| compound | case | theory | largest moment of an atom by PBEsol+U+V [μB] |
|---|---|---|---|
| α-PbO2-type titanium dioxide | element: Ti | PBEsol+U+V (U and V by linear response) | 0.00 |